Computed values

Q: What does DFT (PBEsol) give for UPdGe [P$\bar{6}$2m, hexagonal]?
A: The E$_f$ is -0.3 eV per atom.

Task: estimate the DSH result for LuCuO$_2$ [R$\bar{3}$m, rhombohedral].
Answer: calculated band gap 4.6 eV

Q: What does DFT (PBEsol) give for wurtzite LiBr [P6$_3$mc, hexagonal] (at a pressure of 4.5 GPa)?
A: The direction-averaged hole mass m$_h$ (harmonic mean) is 0.871 m_e.

Task: estimate the HISS result for CdPt$_5$Pd$_2$ [I4/mmm, tetragonal] (applied [001]–[100] shear of +5.4%).
Answer: density of states N(E) averaged over approximately E$_F$ ± 0.2 eV 0.537 states/eV per atom and shear stress 3.920 GPa